At the DD-RSH-CAM level, Er on B's site in zinc-blende BP (space group F-43m) shows a dNN(Er–P) at q = +1 of 2.43 Å, an off-center distance of the Er dopant, charge state +1 of 0.82 Å, a dNN(Er–P) at q = 0 of 2.47 Å and an off-center distance of the Er dopant, charge state 0 of 0.82 Å.